PaCl4 (space group I41/amd), (001) surface, 7.5 Å film; r2SCAN meta-GGA (remark: doubtful: it includes the strain energy of another functional's geometry); E_surf 0.18 J m⁻²
CaY2Cu (space group P4/mmm), neutral Y self-interstitial (Y(i)), 32-site supercell; HISS; density of states N(E) averaged over approximately EF ± 0.4 eV 0.758 states/eV per atom
TlInF3 (space group I4/mmm), (1 0 0) slab, 4.3 Å thick layer; r²SCAN+SOC; E_surf 0.26 J m⁻²
TeSe5 (space group C2), (1 0 0) slab, 21.1 Å thick layer; rev-vdW-DF2; theoretical Eg (direct) 0.577 eV